Computed values

HgSeTe3Zn3 in Amm2, orthorhombic was studied in HISS, where its calculated maximum gap around the Fermi energy equals 1.202 eV and its calculated ε(lowest unoccupied) − ε(highest occupied) equals 1.202 eV.
In substituting for Cd in CdHg3STe3 in R3m (1 in 4) was studied in PBEsol, where its substitution energy E_sub equals 0.45 eV.
Within rVV10, substitutional As on the S site (site 2 of 3) in S3SeSi2 in Cm, monoclinic (1 in 24) is found to have a substitution energy E_sub of 2.06 eV.
Substitutional Li on the Na site in GaNaO2 in I-42d, tetragonal (1 in 8) was studied in r2SCAN, where its substitution energy E_sub equals -0.21 eV.
Within PET-OMAD-S (machine-learned potential), an Ag2As2CaSr(11-20) slab in P-3m1, trigonal (11.1 Å film) is found to have a γ_surf of 0.77 J m-2.
A neutral Ge vacancy in SnGe2SiO8 in P2/m (48-atom cell) was studied in r2SCAN, where its total magnetization of the cell equals 4 μ_B and its highest spin moment of any atom equals 0.730 μ_B.
Within HSE06, a (001) film of FeCo6Ni2 (about 10 Å thick (on the ordered crystal's own axes), with Mn for the outermost Co) is found to have a magnetization M of 2.24 Bohr magnetons per atom.
a Sb4Se3Te3(010) slab in Immm, orthorhombic (9.1 Å film) was studied in BLYP, where its work function φ equals 3.96 eV.
an AgHfZn(100) slab in I4mm, tetragonal (7.6 Å film) was studied in PET-OMAD-S (machine-learned potential), where its γ_surf equals 1.79 J m-2.
Within PBEsol, a Co2NiSi3(11-20) slab in P-3m1, trigonal (7.8 Å film) is found to have a γ_surf of 1.14 J m-2.
CuNb2Ti in P4mm, tetragonal was studied in PET-MAD-S 1.6 (machine-learned potential) (remark: without LO-TO splitting), where its ω_max(Γ) equals 252 cm^-1.
A 2D form of Ga5In3S4Se4 in Pm, monoclinic (1 layer) was studied in HISS, where its calculated VBM–CBM gap equals 2.98 eV.
A (110) film of CaScAu4 (about 10 Å thick, with Ag for the outermost Au) was studied in vdW-DF, where its work function φ equals 3.07 eV.
Within HSE06, an Al8Ga2V(001) slab in P-1, triclinic (6.9 Å film) is found to have a calculated VBM–CBM gap of 0.00 eV.
Within GAM, a neutral Mg antisite on the Nb site in IrMgNbRu in F-43m, cubic (32-atom cell, from the pure elements) (remark: doubtful) is found to have a ΔEf of 1.16 eV.
wurtzite-stannite CdCu2Se4Si was studied in r2SCAN+D3(BJ), where its calculated maximum gap around the Fermi energy equals 0.795 eV and its calculated ε(lowest unoccupied) − ε(highest occupied) equals 0.795 eV.
Within evGW@r2SCAN, N substituting for O (site 1 of 2) in Mn2InTaO6 in R3 (1 in 24) is found to have a calculated maximum gap around the Fermi energy of 4.055 eV and a calculated ε(lowest unoccupied) − ε(highest occupied) of 4.055 eV.
Substitutional Nb on the W site in O6WY2 in P4_2/mnm, tetragonal (1 in 4) was studied in PBEsol (remark: doubtful), where its total magnetization of the cell equals 0.182 μ_B and its highest spin moment of any atom equals 0.037 μ_B.
Pt substituting for Ir in La2Ir2Ni in C2/m (1 in 12) was studied in r2SCAN+rVV10 (remark: doubtful: it includes the strain energy of another functional's geometry), where its substitution energy E_sub equals -0.79 eV.
Within r2SCAN, Bi substituting for Se in Na3NbS2Se2 in Fmm2 (1 in 8) is found to have a total magnetization of the cell of 0.999 μ_B and a highest spin moment of any atom of 0.347 μ_B.
an Al3Ir2Mn(101) slab in P4/mmm, tetragonal (11.2 Å film) was studied in r2SCAN, where its magnetization M equals 0.52 Bohr magnetons per atom.
Substitutional Ir on the Fe site in Ba2FeO6Ru in Fm-3m, cubic (1 in 4) was studied in v2-sregTM (remark: not the ground state), where its density of states within about 0.4 eV of the Fermi energy equals 0.320 states/eV per atom, its spin polarisation near the Fermi level equals 36.44 %, its total magnetization of the cell equals 25.07 μ_B and its highest spin moment of any atom equals 3.789 μ_B.
Within HSE06, an InPtZn(110) slab in F-43m, cubic (4.3 Å film) is found to have a work function φ of 4.39 eV.
Within vdW-DF-cx, MoS2SeTeV in Pm, monoclinic is found to have a density of states within about 0.4 eV of the Fermi energy of 0.330 states/eV per atom, a spin polarisation near the Fermi level of -25.54 % and a highest spin moment of any atom of 0.748 μ_B.